First-principles data

the reaction Ru(dmbd)* → Ru(CH3C(CH2)C(CH2)CH2)* + H* on Ru(10-15) (dmbd: 2,3-dimethylbutadiene) was studied in rev-vdW-DF2 (remark: the barrier may be too low, as DFT didn't follow the whole path), where its C-H separation at the saddle point for the dissociating bond equals 1.57 angstrom, its rigid-slab imaginary frequency at the first-order saddle point, given as a positive number equals 913 cm⁻¹, its net atomic Bader charges summed over the adsorbate in the transition state equals -0.30 e and its zero-point vibrational energy correction to the forward reaction barrier equals -0.14 eV.
Within rev-vdW-DF2, CH2CHCH(CH2)O(a) → CH2CH(O)CHCH(a) + H(a) on the Mo(110) facet is found to have a C-H separation at the saddle point for the dissociating bond of 1.49 angstrom, a rigid-slab imaginary frequency at the first-order saddle point, given as a positive number of 952 cm⁻¹, a net atomic Bader charges summed over the adsorbate in the transition state of -1.99 e and a zero-point vibrational energy correction to the forward reaction barrier of -0.15 eV.
the reaction CHCHC* + O* → CCHC* + OH* on Rh(211) was studied in rev-vdW-DF2 (remark: a much lower path may exist), where its C-H separation at the saddle point for the dissociating bond equals 1.30 angstrom, its dTS(H-O), forming bond equals 1.36 angstrom, its rigid-slab imaginary frequency at the first-order saddle point, given as a positive number equals 1325 cm⁻¹, its net atomic Bader charges summed over the adsorbate in the transition state equals -1.18 e and its zero-point vibrational energy correction to the forward reaction barrier equals -0.18 eV.